formula & symmetry & functional & electronic permittivity, as AMSET was given it \\
\hline
Li2 S4 Sn1 Zn1 & Pc & perturbation theory (r2SCAN) & 4.7 \\
AgIn2PSe2 & I-4m2 & perturbation theory (r2SCAN) & 9.1 \\